Simulation summary

Cl at the Σ5 (001) twist grain boundary in bcc Mo, interstitial, 1.01 solute atoms per nm² / LAK + Landauer transport (remark: the same calculation in r2SCAN missed its lab check on pure metals' clean boundaries; may not be converged) / solute contribution to the specific grain boundary resistance: 0.11 fΩ m² / specific resistance (resistance × area): 1.30 fΩ m² / average probability of electron reflection: 60.8 % / conductance per area from the Landauer formula: 0.4685 ×10¹⁵ S/m²